First-principles data

the gas-phase ion-pair formation e⁻ + SbH2(SMe) → SbH(SMe)⁺ + H⁻ + e⁻ was studied in CCSD(T)//ωB97X-D3(BJ) (remark: not checked against measurements), where its thermochemical reaction threshold ΔE(0 K) equals 9.32 eV.
Within r2SCAN+rVV10, the reaction O-H* + HfCl4 → O-HfCl3* + HCl (first ligand exchange) on amorphous SiO2 with 4.1 OH per nm² (1.45 nm² cell) (remark: not checked against measurements; one patch of a glass that a learned potential made; the reference surface relaxed to a lower form) is found to have a pre-reaction adsorption energy, negative when bound of -1.25 eV, an overall reaction energy, from separated reactants to separated products of -0.57 eV, a product-complex energy relative to the separated reactants (products adsorbed, not yet desorbed) of -0.95 eV and a desorption energy of the gaseous product of 0.38 eV.
The reaction O-H* + Ta(NMe2)5 → O-Ta(NMe2)4* + HNMe2 (first ligand exchange) on OH-terminated α-Al2O3(0001) with a bridging-OH coverage of 15.3 per nm² (1.37 nm² supercell) was studied in ωB97M-V//r2SCAN+rVV10 (remark: r2SCAN+rVV10 missed its lab check on barriers), where its activation barrier relative to the adsorbed state equals 1.32 eV, its transition-state energy relative to the separated reactants equals 0.34 eV and its reverse barrier from the adsorbed products equals 0.16 eV.
Within r2SCAN ΔSCF on r2SCAN+rVV10 geometries, an O atom (in C6H15O3Si; bonded to C and Si) of reacted Si(OEt)4 (split into C6H15O3Si (on Al and Ru) and C2H5O (on Al and Ru)) on clean RuAl(110) (areal coverage of 1.00 per square nanometer) (remark: its lab check passed, but had no case like this; other products may be lower; the hole is probably overscreened in this small cell) is found to have an O 1s core-level binding energy relative to EF (calibrated against one experimental peak) of 532.11 eV.
Ta(NMe2)5 adsorbed on bare Ru(0001) (molecular adsorbate, areal density 0.99 nm⁻²) was studied in r2SCAN+rVV10 (remark: at best metastable, as a reacted form is lower in r2SCAN+rVV10), where its largest-magnitude change in C-N bond length on adsorption (signed) equals 0.033 Å.
the unimolecular decomposition SnHCl3⁻ → H⁻ + SnCl3 in vacuum was studied in ωB97M-V//ωB97X-D3(BJ) (remark: not checked against measurements), where its dissociation energy (T = 0 K) equals 4.03 eV.
Within rev-vdW-DF2//r2SCAN+rVV10, the reaction N-H* + HfCl4 → N-HfCl3* + HCl at a full inhibitor layer of butyltrihydroxysilane (bound by Si(nBu)(OH)3 + NH2* → SiC4H11O3* + NH3; 3.4 per nm²) on amorphous Si3N4, surface groups: 4.3 NH2/nm² + 4.3 NH/nm² (surface cell area 1.16 nm²) (remark: not checked against measurements; its edge-sharing tetrahedra may be unusually reactive; one patch of a glass that a learned potential made; the separated products may be too high; the slab has a lower form) is found to have an energy of the separated products relative to the separated reactants of 1.21 eV.
Within DD-RSH-CAM, K on Si's site in Si2ON2 [Cmc21] is found to have a nearest-neighbour distance dNN of K (neighbour: O), charge -1 of 2.29 Å, a displacement of K from the lattice site in charge state -1 of 2.58 Å, a nearest-neighbour distance dNN of K (neighbour: O), charge -2 of 2.30 Å, a displacement of K from the lattice site in charge state -2 of 2.19 Å, a nearest-neighbour distance dNN of K (neighbour: O), charge -3 of 2.29 Å and a displacement of K from the lattice site in charge state -3 of 2.12 Å.
Within ωB97X-D3(BJ), gaseous CH2tBu⁻ (singlet, anion of: neopentyl radical) is found to have a shortest C–C bond length of 1.533 Å, a length of the longest carbon–carbon bond of 1.555 Å, a shortest bond distance r(C–H) of 1.102 Å and a largest carbon–hydrogen bond length of 1.115 Å.
Within HSE06 on r2SCAN+rVV10 geometries, Y-doped wurtzite GaN with Y on 16.7% of cation sites ((0001) film, +1% biaxial strain, one Ga40Y8N48 SQS) (remark: this method missed its lab check) is found to have a theoretical bandgap energy (counting any defect levels) of 3.01 eV.
Within scalar-relativistic r2SCAN, a single gas-phase pair of neutral Na and Ru atoms (lowest electronic state found, positive when Ru carries the partial positive charge) is found to have a μ(R = 1.1 Å) of -2.48 D, a μ(R = 1.2 Å) of -2.70 D, a μ(R = 1.3 Å) of -2.52 D, a μ(R = 1.4 Å) of -2.44 D, a μ(R = 1.5 Å) of -2.38 D and a μ(R = 1.6 Å) of -2.32 D.
Within transition-state theory on rev-vdW-DF2//r2SCAN+rVV10, the reaction O-H* + MoCl5 → O-MoCl4* + HCl at a full inhibitor layer of aniline (bound by aniline + OH* → C6H6N* + H2O; 4.2 per nm²) on amorphous HfO2 film surface with an areal OH density of 6.7/nm² (lateral cell area 1.19 nm², under 10 Pa of gas) (remark: not checked against measurements; one patch of a glass that a learned potential made; the adsorbed precursor is ionized, so this holds only at about one per cell; with estimated vibrations) is found to have a log10 of net reaction events per site per second at 250 °C, disregarding competing reactions of -22.6, a log10 of net reaction events per site per second at 400 °C, disregarding competing reactions of -18.0 and a log10 of net reaction events per site per second at 550 °C, disregarding competing reactions of -15.1.
Disorder due to antisite defects in tantalum disilicide (TaSi2) [P6222, No. 180] (long-range atomic order 0.50, ordered limit 1, random limit 0) was studied in r2SCAN on PBEsol geometries (remark: the lattice partly rebuilt itself on relaxing; a cell changed shape, which a film might not allow), where its approximate relative contribution of tantalum to the PDOS at EF equals 78 % and its approximate relative contribution of silicon to the PDOS at EF equals 22 %.
One H2 molecule in Si22C22O33H66 supercell representing low-k OSG (SiCOH) with one terminal methyl per Si (lowest-energy interstitial site of one cell, centre 2.39 Å from the nearest pristine host atom, shortest nonbonded contact H···H 2.47 Å, static configuration) was studied in r2SCAN+rVV10 (remark: the glass is a bond-switching model), where its harmonic wavenumber ν̃ of the highest-frequency guest mode in a rigid glass matrix equals 4350 1/cm, its 2nd highest harmonic vibrational wavenumber of the guest in the rigid glass equals 290 1/cm, its rigid-host harmonic frequency ω of guest mode 3 (in descending order of frequency) equals 240 1/cm, its 4th highest harmonic frequency from the guest-only partial Hessian equals 190 1/cm, its 5th highest harmonic frequency from the guest-only partial Hessian equals 150 1/cm and its 6th highest harmonic frequency from the guest-only partial Hessian equals 120 1/cm.
Within r2SCAN ΔSCF, a vacancy of Ga in zinc-blende GaP [F-43m] (charge -3, atom: P with 3 Ga at 2.31 to 2.32 Å, 2.1 Å from the defect) (remark: such values missed their lab check, which had only other elements) is found to have a P 2p core-level binding energy shift from the defect-free crystal of -1.65 eV, a P 2p initial-state CLS vs. defect-free bulk of -1.65 eV and a screening contribution to the P 2p binding-energy shift with respect to the pristine crystal of 0.00 eV.
One CO2 molecule in amorphous SiBCN with 8% H (modelled as Si28B24N54C8H10) was studied in r2SCAN+rVV10 (remark: not checked against measurements; the glass is a bond-switching model; for the intact gas, which may also react with the glass), where its energy of solution at the energetically preferred site (w.r.t. the free gas, negative means bound, median of 5 model cells) equals -0.56 eV and its ZPE-corrected solution energy at the most stable site (relative to the free gas, negative if bound, median of 5 cells) equals -0.55 eV.
Within ωB97M(2)//PBE0-D3(BJ), the gas-phase reaction Rh(dmap)3 + H2 → RhH(dmap)2 + Hdmap (dmap: 1-dimethylamino-2-propoxo) (remark: not checked against measurements) is found to have a heat of reaction at 298 K (ΔH, negative if exothermic) of -5.4 kJ/mol.
the surface reaction CH2CCH(ads) + O(ads) → CH2CC(ads) + OH(ads) on Cu(111) was studied in optB88-vdW//rev-vdW-DF2 (remark: the same calculation in rev-vdW-DF2 missed its lab check), where its transition-state energy relative to the separately adsorbed reactants equals 0.79 eV.
Within PBEsol on HSE06 geometries, the H_i-N_O complex in baddeleyite (zirconia) (charge -1, spin 1/2, on the O site with 3 Zr at a mean 2.09 Å, about C1 symmetry, nucleus: Zr with 7 O at 2.03 to 2.30 Å, 3.97 Å from the atom with the most spin) (remark: not checked against measurements; this charge is never the stable one) is found to have an e²qQ/h (⁹¹Zr) of -28.6 MHz.
Within PBEsol + defect scattering theory, interstitial Ca in CaSi2 [R-3m] (remark: not checked against measurements) is found to have a Tr(Δρ0)/(3c) (c → 0) of 19.7 μΩ cm per at.%.
Within HSE06+rVV10 on r2SCAN+rVV10 geometries, single Ni atom on suspended single-layer 1H-MoSe2 with one V_Se in the top face (remark: the same calculation in r2SCAN+rVV10 missed its lab check) is found to have a binding energy at the global-minimum site with respect to the free atom, positive if bound of 3.62 eV, a saddle-point energy for passing through, measured from the free-atom limit of -0.91 eV, a lowest-energy-site energy with respect to an adatom on the pristine monolayer of -1.65 eV and a transition-state energy for passing through the sheet, relative to an adatom on the pristine sheet of 1.07 eV.
Within r²SCAN, aluminum (Al) [Fm-3m, No. 225] ([111] tensile deformation with full transverse and shear relaxation) (remark: past the first instability in r2SCAN) is found to have a ΔV/V0 at 17.5% tensile strain of 11.1 %, a ΔV/V0 at 20% tensile strain of 13.0 %, a ΔV/V0 at 22.5% tensile strain of 14.9 %, a ΔV/V0 at 25% tensile strain of 16.9 %, a ΔV/V0 at 27.5% tensile strain of 18.9 % and a ΔV/V0 at 30% tensile strain of 21.0 %.
Within ωB97X-D3(BJ), gaseous Pt(CO)4⁺ (doublet, cation of: tetracarbonylplatinum) is found to have a ZPE of 0.849 eV.
the reaction Al(C2H5)3* → Al(C2H5)2* + C2H5* on Al/Ni-terminated NiAl(110) precovered with 6.4 Cl per nm² (supercell area of 0.94 nm²) was studied in optB88-vdW//rev-vdW-DF2 (remark: the same calculation in rev-vdW-DF2 missed its lab check on clean surfaces' barriers; the layer rearranges into a higher form than its reference, and a lower one may exist; the search may have missed a lower arrangement of the layer), where its TS energy vs. gas-phase reactant equals -0.74 eV.
N occupying the oxygen site in amorphous 2:2:1 In-Ga-Zn oxide (O site with initial bond lengths O–In = 2.12, 2.19, 2.25 Å and O–Zn = 2.13 Å) was studied in r²SCAN (remark: a learned potential made the glass; not checked against measurements, and a related check on crystals missed; one site in one model), where its E(+1/-1) - E_VBM equals 0.61 eV.
Within scalar-relativistic LDA, a single gas-phase pair of neutral La and Lu atoms (energies in the center-of-mass system, collision at zero impact parameter, lowest state found) (remark: not checked against measurements) is found to have a r_min at 1000 eV of 0.743 Å and a r_min at 3000 eV of 0.551 Å.
gaseous PbCl2 (name: lead dichloride) was studied in ωB97M-V without VV10//ωB97X-D3(BJ), where its permanent dipole moment (PDM) equals 4.51 D.
Within scalar-relativistic PBE0, a single gas-phase pair of neutral S and Ag atoms (energies in the center-of-mass system, collision at zero impact parameter, lowest state found) (remark: not checked against measurements) is found to have a r_min at 1000 eV of 0.556 Å and a r_min at 3000 eV of 0.3794 Å.
Within scalar-relativistic ωB97M-V, a single gas-phase pair of neutral He atoms (energies in the center-of-mass system, collision at zero impact parameter, lowest state found) (remark: the same calculation in r2SCAN missed its lab check on noble gases' repulsion below 80 eV) is found to have a r_min at 1 eV of 1.335 Å, a r_min at 3 eV of 1.069 Å, a r_min at 10 eV of 0.764 Å, a r_min at 30 eV of 0.4739 Å, a r_min at 100 eV of 0.2316 Å and a r_min at 300 eV of 0.1155 Å.
the gas-phase dissociation Ga(CH2Ph)Cl2 → Ga(CH2Ph)Cl + Cl was studied in r2SCAN-D4//ωB97X-D3(BJ) (remark: not checked against measurements), where its BDE at 0 K equals 4.22 eV.
Within rev-vdW-DF2//r2SCAN+rVV10, SiH2(NHtBu)2 adsorbed on fluorinated β-Ga2O3(010), with 2.9 terminal F and 8.7 bridging F per nm² (molecular adsorbate, areal density 0.49 nm⁻²) (remark: not checked against measurements; the surface is metastable, as it has a lower form; at best metastable, as a reacted form is lower in r2SCAN+rVV10; a bond of the surface opens) is found to have an adsorption energy, negative when adsorption is favourable of -2.03 eV.
RuLaGe3 [I4mm, No. 107] (r2SCAN-optimized geometry) was studied in r2SCAN+SOC + Boltzmann transport with a constant mean free path (remark: the same calculation in r2SCAN missed its lab check), where its apparent carrier density 1/(e·abs(⟨RH⟩)) at 295 K equals 9.17 ×10²² cm⁻³ and its Hall mobility per nanometre of carrier mean free path (T = 295 K) equals 0.368 cm²/Vs.